First-principles data

S transport along the coincidence interface of Ru(0001) with TiN(111), N-terminated, 16:13 coincidence cell, rotation angle 13.9°, TiN strained by 0.3% and 0.3% by r2SCAN meta-GGA (remark: this method missed its lab check; an idealized interface) -> Em of the substitutional S–Ru vacancy pair along [21̄1̄0] 1.83 eV, Em of the substitutional S–Ru vacancy pair along [011̄0] 1.83 eV